According to r²SCAN, AlIn3Te6 [#146] (remark: without LO-TO splitting) has a highest optical phonon frequency at Γ of 220 cm^-1.
According to GGA-PBEsol, In3Fe [#136] (remark: without LO-TO splitting) has a highest optical phonon frequency at Γ of 266 cm^-1.